IrPt (I4₁/amd)
functional: GGA-PBEsol
Debye temperature Θ_D from the average sound velocity: 360.0 K

Cu₂LuMg (P4/mmm)
functional: MACE-MPA-0 (machine-learned potential)
Debye temperature Θ_D from the average sound velocity: 276.7 K

FeH₃ (Pm3̄m)
functional: r²SCAN
Debye temperature Θ_D from the average sound velocity: 1033 K

Sc₃Se₂Te₂ (C2/m)
functional: GGA-PBEsol
Debye temperature Θ_D from the average sound velocity: 296.6 K

Al₄AsInP₄ (Imm2)
functional: SevenNet-l3i5 (machine-learned potential)
Debye temperature Θ_D from the average sound velocity: 400.8 K

RbLuTe2 (P63/mmc)
functional: r²SCAN
Debye temperature Θ_D from the average sound velocity: 179.5 K

Ta2Ge (I4/mmm)
functional: HSE
Debye temperature Θ_D from the average sound velocity: 348.5 K

Mo₅Nb (Cmmm)
functional: HSE
Debye temperature Θ_D from the average sound velocity: 480.0 K

ZrTiCu (Cmmm)
functional: r²SCAN
Debye temperature Θ_D from the average sound velocity: 367.2 K

Sr₂CN₂H₂ (P3̄m1)
functional: HSE
Debye temperature Θ_D from the average sound velocity: 315.0 K

Mg₃Se₂Sn₂Te₃ (C2/m)
functional: GGA-PBEsol
Debye temperature Θ_D from the average sound velocity: 250.6 K

CaNiSi2 (R-3m)
functional: PET-OMat-S (machine-learned potential)
Debye temperature Θ_D from the average sound velocity: 414.1 K

Cu₅Ta (C2/m)
functional: MACE-MPA-0 (machine-learned potential)
Debye temperature Θ_D from the average sound velocity: 271.2 K

RuBi2 (C2/m)
functional: GGA-PBEsol
Debye temperature Θ_D from the average sound velocity: 127.0 K

RbZnInCl6 (P312)
functional: r²SCAN
Debye temperature Θ_D from the average sound velocity: 179.9 K

Cl₆NiPb (R3̄)
functional: r²SCAN
Debye temperature Θ_D from the average sound velocity: 196.5 K

C₂Cr₂MoW (Pm)
functional: HSE
Debye temperature Θ_D from the average sound velocity: 600.9 K

Li2NbVS4 (P-6m2)
functional: GGA-PBEsol
Debye temperature Θ_D from the average sound velocity: 533.0 K

BaO₄Pb₃ (P6̄2c)
functional: r²SCAN
Debye temperature Θ_D from the average sound velocity: 179.1 K

Cl₆LiNaPb₂ (R3)
functional: GGA-PBEsol
Debye temperature Θ_D from the average sound velocity: 155.3 K

AuCaF₅ (P1̄)
functional: HSE
Debye temperature Θ_D from the average sound velocity: 192.0 K

AsGaIn₄Sb₄ (Cm)
functional: MACE-MPA-0 (machine-learned potential)
Debye temperature Θ_D from the average sound velocity: 195.5 K

GaAl3N4 (R3m)
functional: r²SCAN
Debye temperature Θ_D from the average sound velocity: 843.0 K

GaRhSc (Pnma)
functional: GGA-PBEsol
Debye temperature Θ_D from the average sound velocity: 283.9 K

BaCs₂Te₄Zn₂ (C2/m)
functional: r²SCAN
Debye temperature Θ_D from the average sound velocity: 141.3 K

Hf₂OTi (Cc)
functional: HSE
Debye temperature Θ_D from the average sound velocity: 356.9 K

Zr3NbCN3 (Amm2)
functional: r²SCAN
Debye temperature Θ_D from the average sound velocity: 690.9 K

Ba2CoAl (R3m)
functional: r²SCAN
Debye temperature Θ_D from the average sound velocity: 95.18 K

GaAl4As5 (I-4m2)
functional: PET-OMAD-S (machine-learned potential)
Debye temperature Θ_D from the average sound velocity: 352.8 K

Ag₂Se (Cmcm), fixed Ag₂S cell
functional: HSE
remark: doubtful: it relaxed to a cell whose proportions differ from the given one's by over 8%
Debye temperature Θ_D from the average sound velocity: 113.1 K
experiment: unstrained Ag2Se (P212121): Debye temperature = 141 K (298 K)

Ba₂CdO₆U (Fm3̄m)
functional: r²SCAN
Debye temperature Θ_D from the average sound velocity: 339.9 K

MoP₂ (C2/m)
functional: MACE-MPA-0 (machine-learned potential)
Debye temperature Θ_D from the average sound velocity: 523.1 K